Simulation summary

According to DFT (r2SCAN), intermetallic Pt₂₇Cu₅ [No. 65] has a B0 of 258 GPa. According to DFT (r2SCAN), TlNbO₃ (thallium metaniobate) [No. 99] has a B0 of 62 GPa. According to DFT (r2SCAN), a (10-14) slab of niobium vanadium manganese silicide (Nb₁₅VMn₁₅Si) [No. 160] (treated as non-magnetic) has a specific surface energy of 2.8 J/m². According to a hydrogen-like model (on r2SCAN+rVV10's band mass), Cu on Ge's site in PtGe2Te2I2Cl2 [P-3m1] (remark: a hydrogen-like estimate) has a copper acceptor depth relative to the valence band edge of 0.01 eV and a deepest defect transition level, from the nearer of the VBM and CBM of 0.01 eV. At the DFT (r2SCAN) level, a (310) slab of HgZn₂Si₃As₆ [No. 5] shows a specific surface energy of 0.7 J/m². According to DFT (r2SCAN), scandium aluminum oxide (Sc₆Al₂O) [No. 225] (remark: the magnetic order is undecided) has a largest site-resolved magnetic moment of 0.14 Bohr magnetons, a spontaneous magnetization of 0.00 T, a magnitude of the spin polarisation P at the Fermi energy of 0.00 % and an energy gain of the FM state over the most stable alternative spin configuration of -1 meV per magnetic atom. According to DFT (r2SCAN), a neutral C monovacancy (V_C) in tantalum niobium carbide (Ta₅NbC₆) [No. 12] (C-rich chemical potentials) has a defect formation enthalpy ΔHf of 0.5 eV. According to DFT (r2SCAN), a neutral Fe vacancy in SrFe2Ge2 [C2/m] (Fe-rich) has a defect formation enthalpy ΔHf of 0.9 eV.